{"compound": "Chevrel phase HoMo6Se8", "system": "(01-12) face", "method": "DFT (r2SCAN)", "specific surface energy [J/m^2]": 0.58}
{"compound": "Cu2LaNi3", "space_group": "P6/mmm, No. 191", "system": "(20-21) face, NM calculation", "method": "DFT (r2SCAN)", "specific surface energy [J/m^2]": 1.69}
{"compound": "NSbZr3", "space_group": "Cmcm, No. 63", "system": "(131) face", "method": "DFT (r2SCAN)", "specific surface energy [J/m^2]": 1.42}
{"compound": "Fe4Ni5", "space_group": "I4/mmm, No. 139", "system": "(109) face", "method": "DFT (r2SCAN)", "specific surface energy [J/m^2]": 2.32}
{"compound": "O7Sc2Si2", "space_group": "P-1, No. 2", "system": "(10-1) face", "method": "DFT (r2SCAN)", "specific surface energy [J/m^2]": 1.19}
{"compound": "NRhTi3", "space_group": "Cmcm, No. 63", "system": "(011) face", "method": "DFT (r2SCAN)", "specific surface energy [J/m^2]": 2.16}
{"compound": "fresnoite-type O8Rb2V3", "system": "(301) face", "method": "r2SCAN+U", "remark": "may be polar", "specific surface energy [J/m^2]": 0.65}
{"compound": "Al3Os", "space_group": "P42/mnm, No. 136", "system": "(100) face", "method": "r2SCAN+rVV10", "specific surface energy [J/m^2]": 2.08}
{"compound": "HgGa2O4", "space_group": "Fd-3m", "system": "(100) surface", "method": "DFT (r2SCAN)", "specific surface energy [J/m^2]": 0.83}
{"compound": "Pt3Sc2Ti", "space_group": "Immm, No. 71", "system": "(110) face", "method": "DFT (r2SCAN)", "specific surface energy [J/m^2]": 1.60}
{"compound": "F32Hg7Rb16Sr", "space_group": "P4/mmm, No. 123", "system": "(210) face", "method": "DFT (r2SCAN)", "remark": "perhaps lowered by a distortion", "specific surface energy [J/m^2]": 0.27}
{"compound": "BaBiCaGdO6", "space_group": "P-1, No. 2", "system": "(1-12) face", "method": "DFT (r2SCAN)", "specific surface energy [J/m^2]": 0.99}
{"compound": "Al16Ru7Sc6", "space_group": "Fm-3m, No. 225", "system": "(111) face", "method": "r2SCAN+rVV10", "specific surface energy [J/m^2]": 1.98}
{"compound": "Fe5Na3O9", "space_group": "C2/c, No. 15", "system": "(130) face", "method": "r2SCAN+rVV10", "specific surface energy [J/m^2]": 0.97}
{"compound": "Fe8Al3", "space_group": "R-3m", "system": "(10-11) surface", "method": "DFT (r2SCAN)", "specific surface energy [J/m^2]": 2.32}
{"compound": "CuNb2Te4", "space_group": "Pm, No. 6", "system": "(10-1) face", "method": "r2SCAN+rVV10", "specific surface energy [J/m^2]": 0.48}
{"compound": "HfAu3", "space_group": "Pmmn", "system": "(021) surface", "method": "r2SCAN+rVV10", "specific surface energy [J/m^2]": 1.51}
{"compound": "LuFe4B", "space_group": "P6/mmm", "system": "(10-11) surface", "method": "DFT (r2SCAN)", "specific surface energy [J/m^2]": 2.37}
{"compound": "F8HfSn2", "space_group": "C2/m, No. 12", "system": "(001) face", "method": "r2SCAN+rVV10", "specific surface energy [J/m^2]": 0.11}
{"compound": "La3PtSn", "space_group": "Pnma", "system": "(101) surface", "method": "DFT (r2SCAN)", "specific surface energy [J/m^2]": 0.80}
{"compound": "Bi2NiPr", "space_group": "P4/nmm, No. 129", "system": "(101) face, NM calculation", "method": "DFT (r2SCAN)", "specific surface energy [J/m^2]": 0.67}
{"compound": "Zr3Fe4Si4", "space_group": "Immm", "system": "(114) surface", "method": "DFT (r2SCAN)", "specific surface energy [J/m^2]": 2.13}
{"compound": "CuNaTe", "space_group": "P63/mmc, No. 194", "system": "(10-11) face", "method": "DFT (r2SCAN)", "specific surface energy [J/m^2]": 0.37}
{"compound": "In2LaPd2", "space_group": "P21/m, No. 11", "system": "(001) face", "method": "DFT (r2SCAN)", "specific surface energy [J/m^2]": 1.03}
{"compound": "Ta11V4", "space_group": "P42/mnm, No. 136", "system": "(201) face", "method": "DFT (r2SCAN)", "specific surface energy [J/m^2]": 2.88}
{"compound": "AuCu", "space_group": "Imma, No. 74", "system": "(011) face", "method": "DFT (r2SCAN)", "specific surface energy [J/m^2]": 1.33}
{"compound": "Au2GaPd5", "space_group": "I4/mmm, No. 139", "system": "(116) face", "method": "DFT (r2SCAN)", "specific surface energy [J/m^2]": 1.39}
{"compound": "CaPt4Si4Y", "space_group": "P4mm, No. 99", "system": "(101) face", "method": "DFT (r2SCAN)", "specific surface energy [J/m^2]": 1.33}
{"compound": "La3Au7Ge4", "space_group": "C2/m", "system": "(112) surface", "method": "DFT (r2SCAN)", "specific surface energy [J/m^2]": 0.84}
{"compound": "AsC2Ti3", "space_group": "P63/mmc, No. 194", "system": "(0001) face", "method": "DFT (PBEsol)", "specific surface energy [J/m^2]": 1.70}
{"compound": "ordered CdTe0.8Se0.2", "space_group": "P3m1, No. 156", "system": "(11-21) face", "method": "r2SCAN+rVV10", "specific surface energy [J/m^2]": 0.38}
{"compound": "ordered In0.0625Ga1.9375O3", "space_group": "P1, No. 1", "system": "(1-11) face", "method": "DFT (r2SCAN)", "specific surface energy [J/m^2]": 1.35}